Calculated properties

* CHf<sub>2</sub>N<sub>2</sub>Zr (I4mm, #107): PBE D(E) averaged from about 0.2 eV below to about 0.2 eV above E<sub>F</sub> 0.236 states/eV per atom
* MoReS<sub>2</sub>Te<sub>2</sub> (P-6m2, #187), pressurized to 6 GPa: LDA D(E) averaged from about 0.2 eV below to about 0.2 eV above E<sub>F</sub> 0.482 states/eV per atom
* titanium (P6/mmm, #191), (11-20) plane strained biaxially by -1.6%: PBE D(E) averaged from about 0.2 eV below to about 0.2 eV above E<sub>F</sub> 0.982 states/eV per atom, strain energy 6.217 meV atom⁻¹, average in-plane stress (tensile positive) -3.737 GPa
* Pd-Fe compound Pd<sub>3</sub>Fe (Pm-3m, #221), lattice fixed to that of Co<sub>3</sub>Fe: PBEsol D(E) averaged from about 0.2 eV below to about 0.2 eV above E<sub>F</sub> 1.024 states/eV per atom, mean magnitude of the group velocity on the Fermi surface 3.237 10⁵ m/s, spin polarization P close to the Fermi level -47.95 %, arithmetic mean of the Voigt and Reuss shear moduli 194.8 GPa, VRH Young's modulus 533.0 GPa, elastic tensor component C<sub>11</sub> 811.0 GPa